DFT results

formula; symmetry; functional; net spin moment [μB per atom]
Fe2O2F5; Imma; r2SCAN+U; 0.11
TiY2Li3S6; C2/m; DFT (r2SCAN); 0.00
TaRuMgO6; P4_2nm; DFT (r2SCAN); 0.00
Co-1212 (CoCu2YSr2O7); -; r2SCAN+U; 0.00
UCuKSe3; Cmcm; r2SCAN+rVV10; 0.33
PdWV2; Cmmm; DFT (r2SCAN); 0.00
BaSrFeO4; Cmcm; r2SCAN+U; 0.57
TlPu2Cl6; P-31m; r2SCAN+rVV10; 1.22
Cr4ZrSc; I-4m2; DFT (r2SCAN); 0.00
SnGa2Ba5; I4/mcm; DFT (r2SCAN); 0.21
MnH2Te2; C2/m; r2SCAN+rVV10; 0.62
CrHfGe; I4/mmm; DFT (r2SCAN); 0.00
SnScSr; P4/nmm; DFT (r2SCAN); 0.33
Li5Cr2V5O12; P1; r2SCAN+U; 0.00
MoNb4S8; P6_3/mmc; DFT (r2SCAN); 0.00
PaCr2SrO8; I-4m2; r2SCAN+U; 0.08
V5SbP6O24; P1; r2SCAN+U; 0.06
MoAc2SbO8; P-1; r2SCAN+U; 0.00
InAg2F6; P4_2/mnm; DFT (r2SCAN); 0.11
TcCuTlF6; P312; DFT (r2SCAN); 0.33
OsRb4N3; P-1; r2SCAN+rVV10; 0.00
Pd5Ni4; Immm; DFT (r2SCAN); 0.59
Sn3Pt12Rh; P4/mmm; DFT (r2SCAN); 0.21
Sr12MgAu5; Immm; DFT (r2SCAN); 0.01